1. SiO2(101) (α-cristobalite, single SiOH: 4.9 nm⁻²), C atom (in C12H31GaN3; bonded to 2 H, N and C; C-N 1.49 Å, C-C 1.51 Å; one of 2 alike) of reacted Ga(NEt2)3 (turned into C12H31GaN3 (with H from the slab, on O)), coverage 0.61 per nm²: PBEsol ΔSCF on r2SCAN+rVV10 geometries (remark: its lab check passed, but had no case like this; other products may be lower) core-level C 1s binding energy (from the vacuum level of the adsorbate-free surface, calibrated to one measured line) 291.73 eV
2. β-Si3N4(0001) slab terminated by 6.0 NH2 and 6.0 NH per square nanometer of surface, C atom (in C6H18N3Zr; bonded to 3 H and C; one of 2 alike) of the adsorbed product of the step N-Zr(NEtMe)3* + NH3 → N-Zr(NH2)(NEtMe)2* + HNEtMe (earlier: Zr(NEtMe)4 binds at N-H and loses NEtMe as HNEtMe), coverage 0.67 per nm²: r2SCAN ΔSCF on r2SCAN+rVV10 geometries (remark: its lab check passed, but had no case like this; the product may have lower forms) core-level C 1s binding energy (from the vacuum level of the adsorbate-free surface, calibrated to one measured line) 288.66 eV
3. hydroxylated monoclinic HfO2(-111), with 2.3 terminal OH and 2.3 bridging OH per nm², C atom (in C6H15O3Ti; bonded to H, O and 2 C; one of 2 alike) of the adsorbed product of the step O-Ti(OiPr)3* + H2O → O-Ti(OH)(OiPr)2* + iPrOH (earlier: Ti(OiPr)4 binds at O-H and loses OiPr as iPrOH), coverage 0.76 per nm²: r2SCAN ΔSCF on r2SCAN+rVV10 geometries (remark: its lab check passed, but had no case like this; the product may have lower forms) core-level C 1s binding energy (from the vacuum level of the adsorbate-free surface, calibrated to one measured line) 291.31 eV